First-principles data

According to PET-OMAD-S (machine-learned potential), Zr2MoGe2 (P4/mbm) (on the lattice of Ti2MoGe2) has an elastic constant C44 of 197.0 GPa, a Poisson's ratio ν_H in the Hill approximation of 0.268, a polycrystalline longitudinal sound velocity of 7.175 km s⁻¹, a polycrystalline transverse sound velocity of 4.037 km s⁻¹ and an elastic Debye temperature θ_D of 539.9 K. At the SevenNet-0+D3(BJ) (machine-learned potential) level, Mg2Zn2SeTe3 (P3m1) shows an elastic constant C44 of 10.98 GPa, a Poisson's ratio ν_H in the Hill approximation of 0.366, a polycrystalline longitudinal sound velocity of 3.674 km s⁻¹, a polycrystalline transverse sound velocity of 1.692 km s⁻¹ and an elastic Debye temperature θ_D of 185.0 K. According to PET-OMat-S (machine-learned potential), TaCo4Ge6 (I-42m) has an elastic constant C44 of 54.54 GPa, a Poisson's ratio ν_H in the Hill approximation of 0.300, a polycrystalline longitudinal sound velocity of 5.127 km s⁻¹, a polycrystalline transverse sound velocity of 2.740 km s⁻¹ and an elastic Debye temperature θ_D of 370.8 K. At the SevenNet-l3i5 (machine-learned potential) level, FePd (R-3m) shows an elastic constant C44 of 39.58 GPa, a Poisson's ratio ν_H in the Hill approximation of 0.407, a polycrystalline longitudinal sound velocity of 4.960 km s⁻¹, a polycrystalline transverse sound velocity of 1.968 km s⁻¹ and an elastic Debye temperature θ_D of 274.7 K.